## SSe$_2$Y$_2$ in Immm
LDA results
lowest Γ-point phonon frequency excluding acoustic modes (imaginary reported as negative): 95.21 cm^-1